DFT results

Within rigid-ion Morse (force field), Mg4CoNiO6 (space group C2/m, no. 12) is found to have an isotropic shear modulus μ (Hill approximation) of 102.0 GPa, an E_Hill of 255.2 GPa, a Γ-point frequency of the computational cell's topmost phonon branch of 704.4 cm-1, an energy of mixing ΔE_mix (reference states: Mg2NiO3 and Mg2CoO3, both in space group P-3m1) of 0.225 meV/atom, a Poisson's ratio (Voigt–Reuss–Hill average) of 0.251 and a vL (polycrystal) of 8.218 km/s.

Within PET-MAD-S 1.6 (machine-learned potential), Fr2K3Cl5 (space group C2/m, no. 12) is found to have an isotropic shear modulus μ (Hill approximation) of 6.44 GPa, an E_Hill of 16.87 GPa, a Poisson's ratio (Voigt–Reuss–Hill average) of 0.309, a vL (polycrystal) of 2.673 km/s, an aggregate shear-wave velocity VS of 1.405 km/s and a Debye temperature from elastic constants of 139.5 K.

Within PET-OMat-S (machine-learned potential), ordered Ta1.5Nb0.5W (space group P4/mmm, no. 123) is found to have an isotropic shear modulus μ (Hill approximation) of 47.82 GPa, an E_Hill of 133.4 GPa, an elastic stiffness coefficient c11 of 294.0 GPa, an elastic stiffness coefficient c12 of 176.7 GPa, an elastic stiffness coefficient c13 of 168.0 GPa and an elastic stiffness coefficient c33 of 286.5 GPa.

MgMoPt6 (space group P4/mmm, no. 123) was studied in EAM (force field), where its isotropic shear modulus μ (Hill approximation) equals 42.59 GPa, its E_Hill equals 119.4 GPa, its elastic stiffness coefficient c11 equals 241.5 GPa, its elastic stiffness coefficient c12 equals 188.5 GPa, its elastic stiffness coefficient c13 equals 181.5 GPa and its elastic stiffness coefficient c33 equals 230.5 GPa.

MgGa2GeN4 (space group I-42m) was studied in PET-MAD-S 1.6 (machine-learned potential), where its isotropic shear modulus μ (Hill approximation) equals 102.3 GPa, its E_Hill equals 256.8 GPa, its elastic stiffness coefficient c11 equals 259.2 GPa, its elastic stiffness coefficient c12 equals 127.2 GPa, its elastic stiffness coefficient c13 equals 139.5 GPa and its elastic stiffness coefficient c33 equals 240.4 GPa.

MgGeN2 (space group I-42d, no. 122) was studied in MACE-MPA-0 (machine-learned potential), where its isotropic shear modulus μ (Hill approximation) equals 79.04 GPa, its E_Hill equals 201.0 GPa, its elastic stiffness coefficient c11 equals 221.9 GPa, its elastic stiffness coefficient c12 equals 106.4 GPa, its elastic stiffness coefficient c13 equals 123.7 GPa and its elastic stiffness coefficient c33 equals 172.5 GPa.

Within PET-MAD-S 1.6+D3(BJ) (machine-learned potential), ScHBrI (space group P63mc) is found to have an isotropic shear modulus μ (Hill approximation) of 21.33 GPa, an E_Hill of 52.66 GPa, an elastic stiffness coefficient c11 of 112.2 GPa, an elastic stiffness coefficient c12 of 30.32 GPa, an elastic stiffness coefficient c13 of 5.99 GPa and an elastic stiffness coefficient c33 of 38.23 GPa.

Within PET-MAD-S 1.6 (machine-learned potential), Hg3ZnS3Te (space group R3m, no. 160) is found to have an isotropic shear modulus μ (Hill approximation) of 17.21 GPa, an E_Hill of 46.39 GPa, an elastic stiffness coefficient c11 of 73.51 GPa, an elastic stiffness coefficient c12 of 34.19 GPa, an elastic stiffness coefficient c13 of 38.11 GPa and an elastic stiffness coefficient c33 of 92.16 GPa.

Within MEAM (force field), Fe8CoNi3 (space group C2/m) is found to have an isotropic shear modulus μ (Hill approximation) of 58.07 GPa, an E_Hill of 157.2 GPa, a Γ-point frequency of the computational cell's topmost phonon branch of 287.9 cm-1, a Poisson's ratio (Voigt–Reuss–Hill average) of 0.353, a vL (polycrystal) of 5.617 km/s and an aggregate shear-wave velocity VS of 2.678 km/s.

Within PET-OMAD-S (machine-learned potential), SrPtP (space group P63/mmc, no. 194) is found to have an isotropic shear modulus μ (Hill approximation) of 43.04 GPa, an E_Hill of 110.8 GPa, an elastic stiffness coefficient c11 of 187.2 GPa, an elastic stiffness coefficient c12 of 94.80 GPa, an elastic stiffness coefficient c13 of 39.62 GPa and an elastic stiffness coefficient c33 of 110.8 GPa.

HgZn4S3Te2 (space group Imm2) was studied in PET-OMat-S+D3(BJ) (machine-learned potential), where its isotropic shear modulus μ (Hill approximation) equals 15.96 GPa, its E_Hill equals 43.90 GPa, its Poisson's ratio (Voigt–Reuss–Hill average) equals 0.376, its vL (polycrystal) equals 3.770 km/s, its aggregate shear-wave velocity VS equals 1.683 km/s and its Debye temperature from elastic constants equals 196.0 K.

Ti3Ag2NiGaAl2 (space group Amm2) was studied in SevenNet-0 (machine-learned potential) (remark: doubtful: it relaxed to a cell whose proportions differ from the given one's by over 8%), where its isotropic shear modulus μ (Hill approximation) equals 26.38 GPa, its E_Hill equals 73.69 GPa, its Poisson's ratio (Voigt–Reuss–Hill average) equals 0.397, its vL (polycrystal) equals 4.925 km/s, its aggregate shear-wave velocity VS equals 2.036 km/s and its Debye temperature from elastic constants equals 273.9 K.

Within rVV10, SnGeBi2Se5 (space group R3m, no. 160) is found to have an isotropic shear modulus μ (Hill approximation) of 12.05 GPa, an E_Hill of 32.34 GPa, an elastic stiffness coefficient c11 of 64.22 GPa, an elastic stiffness coefficient c12 of 28.32 GPa, an elastic stiffness coefficient c13 of 22.50 GPa and an elastic stiffness coefficient c33 of 40.92 GPa.

Within PBEsol, Pb3PO4F3 (space group P1, no. 1) is found to have an isotropic shear modulus μ (Hill approximation) of 10.38 GPa, an E_Hill of 25.97 GPa, a Poisson's ratio (Voigt–Reuss–Hill average) of 0.251, a vL (polycrystal) of 2.226 km/s and an aggregate shear-wave velocity VS of 1.284 km/s.

Within MACE-MPA-0 (machine-learned potential), Rb4AuHCl2 (space group P2/m, no. 10) is found to have an isotropic shear modulus μ (Hill approximation) of 8.47 GPa, an E_Hill of 21.69 GPa, a Poisson's ratio (Voigt–Reuss–Hill average) of 0.280, a vL (polycrystal) of 2.842 km/s, an aggregate shear-wave velocity VS of 1.570 km/s and a Debye temperature from elastic constants of 156.4 K.

Within MACE-MPA-0 (machine-learned potential), Y4N2O3 (space group C2/m, no. 12) is found to have an isotropic shear modulus μ (Hill approximation) of 53.90 GPa, an E_Hill of 138.7 GPa, a Poisson's ratio (Voigt–Reuss–Hill average) of 0.287, a vL (polycrystal) of 6.027 km/s, an aggregate shear-wave velocity VS of 3.294 km/s and a Debye temperature from elastic constants of 433.7 K.

BaPtS (space group P63/mmc, no. 194) was studied in PET-OMAD-S (machine-learned potential), where its isotropic shear modulus μ (Hill approximation) equals 37.20 GPa, its E_Hill equals 96.61 GPa, its elastic stiffness coefficient c11 equals 153.4 GPa, its elastic stiffness coefficient c12 equals 79.07 GPa, its elastic stiffness coefficient c13 equals 38.43 GPa and its elastic stiffness coefficient c33 equals 118.5 GPa.

LaRhH6 (space group R-3m, no. 166) was studied in SevenNet-0 (machine-learned potential), where its isotropic shear modulus μ (Hill approximation) equals 19.88 GPa, its E_Hill equals 53.70 GPa, its elastic stiffness coefficient c11 equals 93.97 GPa, its elastic stiffness coefficient c12 equals 53.92 GPa, its elastic stiffness coefficient c13 equals 40.08 GPa and its elastic stiffness coefficient c33 equals 85.22 GPa.

Ta2MoCB2 (space group Pm, no. 6) was studied in MACE-MPA-0 (machine-learned potential), where its isotropic shear modulus μ (Hill approximation) equals 102.6 GPa, its E_Hill equals 268.6 GPa, its Poisson's ratio (Voigt–Reuss–Hill average) equals 0.310, its vL (polycrystal) equals 5.596 km/s, its aggregate shear-wave velocity VS equals 2.939 km/s and its Debye temperature from elastic constants equals 434.1 K.

HgZn5S4Te2 (space group R3, no. 146) was studied in PET-OMAD-S (machine-learned potential), where its isotropic shear modulus μ (Hill approximation) equals 25.75 GPa, its E_Hill equals 67.78 GPa, its elastic stiffness coefficient c11 equals 98.50 GPa, its elastic stiffness coefficient c12 equals 46.44 GPa, its elastic stiffness coefficient c13 equals 37.32 GPa and its elastic stiffness coefficient c33 equals 114.4 GPa.

Within PBEsol, Ag2PbCdCl6 (space group R3, no. 146) is found to have an isotropic shear modulus μ (Hill approximation) of 7.25 GPa, an E_Hill of 20.60 GPa, an elastic stiffness coefficient c11 of 55.37 GPa, an elastic stiffness coefficient c12 of 39.95 GPa, an elastic stiffness coefficient c13 of 38.05 GPa and an elastic stiffness coefficient c33 of 49.29 GPa.

Within MACE-MPA-0 (machine-learned potential), BaCdIn3 (space group I-4m2, no. 119) is found to have an isotropic shear modulus μ (Hill approximation) of 13.19 GPa, an E_Hill of 34.88 GPa, an elastic stiffness coefficient c11 of 47.92 GPa, an elastic stiffness coefficient c12 of 18.89 GPa, an elastic stiffness coefficient c13 of 27.33 GPa and an elastic stiffness coefficient c33 of 53.96 GPa.

Within SevenNet-0+D3(BJ) (machine-learned potential), LaSeCl (space group F-43m, no. 216) is found to have an isotropic shear modulus μ (Hill approximation) of 10.22 GPa, an E_Hill of 29.03 GPa, an elastic stiffness coefficient c11 of 103.5 GPa, an elastic stiffness coefficient c12 of 39.54 GPa, an elastic stiffness coefficient c44 of 3.55 GPa and a Poisson's ratio (Voigt–Reuss–Hill average) of 0.420.

Within PBEsol, BaSrMnTeO6 (space group F-43m, no. 216) (remark: not the ground state) is found to have an isotropic shear modulus μ (Hill approximation) of 46.39 GPa, an E_Hill of 124.4 GPa, a maximum local spin moment of 4.049 Bohr magnetons, a Poisson's ratio (Voigt–Reuss–Hill average) of 0.341, a vL (polycrystal) of 5.513 km/s and an aggregate shear-wave velocity VS of 2.709 km/s.

VWSi2C4 (space group P3m1) was studied in PET-OMAD-S (machine-learned potential), where its isotropic shear modulus μ (Hill approximation) equals 75.95 GPa, its E_Hill equals 204.2 GPa, its elastic stiffness coefficient c11 equals 345.8 GPa, its elastic stiffness coefficient c12 equals 133.7 GPa, its elastic stiffness coefficient c13 equals 151.6 GPa and its elastic stiffness coefficient c33 equals 418.4 GPa.

CaZrSn2O7 (space group C2) was studied in PBEsol, where its isotropic shear modulus μ (Hill approximation) equals 29.26 GPa, its E_Hill equals 80.04 GPa, its Poisson's ratio (Voigt–Reuss–Hill average) equals 0.368, its vL (polycrystal) equals 5.421 km/s and its aggregate shear-wave velocity VS equals 2.479 km/s.

CsRb2LiF4 (space group Imm2, no. 44) was studied in PET-MAD-S 1.6 (machine-learned potential), where its isotropic shear modulus μ (Hill approximation) equals 10.28 GPa, its E_Hill equals 27.68 GPa, its Poisson's ratio (Voigt–Reuss–Hill average) equals 0.347, its vL (polycrystal) equals 3.318 km/s, its aggregate shear-wave velocity VS equals 1.606 km/s and its Debye temperature from elastic constants equals 197.5 K.

Al3ZnP2 (space group C2/m, no. 12) was studied in PET-MAD-S 1.6 (machine-learned potential), where its isotropic shear modulus μ (Hill approximation) equals 16.30 GPa, its E_Hill equals 45.76 GPa, its Γ-point frequency of the computational cell's topmost phonon branch equals 404.6 cm-1, its energy of mixing ΔE_mix (reference states: Al2P and Zn2P, both in space group P-3m1) equals 1.280 meV/atom, its Poisson's ratio (Voigt–Reuss–Hill average) equals 0.404 and its vL (polycrystal) equals 5.391 km/s.

Within PET-MAD-S 1.6 (machine-learned potential), GaNbO4 (space group I-4, no. 82) is found to have an isotropic shear modulus μ (Hill approximation) of 10.77 GPa, an E_Hill of 23.83 GPa, an energy per atom referenced to the C2/m structure of 116.3 meV/atom, a Poisson's ratio (Voigt–Reuss–Hill average) of 0.107, a vL (polycrystal) of 3.019 km/s and an aggregate shear-wave velocity VS of 2.003 km/s.

Within PET-OMAD-S (machine-learned potential), Ba2SrMg2Sb4 (space group C2/m) is found to have an isotropic shear modulus μ (Hill approximation) of 20.99 GPa, an E_Hill of 51.92 GPa, a Poisson's ratio (Voigt–Reuss–Hill average) of 0.237, a vL (polycrystal) of 3.470 km/s, an aggregate shear-wave velocity VS of 2.038 km/s and a Debye temperature from elastic constants of 210.1 K.

Within PET-MAD-S 1.6 (machine-learned potential), ScRu2P2 (space group I4/mmm, no. 139) is found to have an isotropic shear modulus μ (Hill approximation) of 98.12 GPa, an E_Hill of 245.4 GPa, an elastic stiffness coefficient c11 of 304.4 GPa, an elastic stiffness coefficient c12 of 97.40 GPa, an elastic stiffness coefficient c13 of 90.18 GPa and an elastic stiffness coefficient c33 of 310.5 GPa.

BeCdZn2Te4 (space group P-4m2) was studied in PET-OMat-S (machine-learned potential), where its isotropic shear modulus μ (Hill approximation) equals 21.78 GPa, its E_Hill equals 55.95 GPa, its elastic stiffness coefficient c11 equals 76.15 GPa, its elastic stiffness coefficient c12 equals 18.65 GPa, its elastic stiffness coefficient c13 equals 33.72 GPa and its elastic stiffness coefficient c33 equals 64.85 GPa.